Within r2SCAN+rVV10, Rb2ZrAs2 in Ibam is found to have a theoretical density of 3.76 g cm⁻³, an energy relative to competing phases of 9 meV/atom and a cohesive energy of 3.59 eV atom⁻¹.